| compound | space group | method | result |
|---|---|---|---|
| orthorhombic Ca3MnP3 | Imm2 | r²SCAN+SOC | orbital contribution to the Mn magnetic moment with spins oriented along the c axis 0.006 μB; m_orb(Mn) for M ∥ a 0.008 μB |
| tetragonal Fe4P4V5 | I4/m | r²SCAN+SOC | orbital contribution to the Fe magnetic moment with spins oriented along the c axis 0.052 μB; m_orb(Fe) for M ∥ a 0.048 μB |